Computed values

At the r²SCAN level, an O atom (bonded to 2 In and 1 Ga; 3.98 Å from the defect) at interstitial H (charge +1; as a hydroxyl; nearest metals Ga at 2.4 Å, In at 2.5 Å, Ga at 2.6 Å, In at 2.7 Å and Ga at 2.8 Å) in amorphous In-Ga-O with In:Ga = 1:2 (remark: such values missed their lab check; a learned potential made the glass) shows a quadrupole coupling C_Q of ¹⁷O of 5.39 MHz and a field-gradient asymmetry η of 0.21.
According to CCSD(T)//PBE0-D3(BJ), the gas-phase reaction BCl2 → BCl + Cl (remark: not checked against measurements) has a bond dissociation enthalpy at 298 K of 320.1 kJ/mol.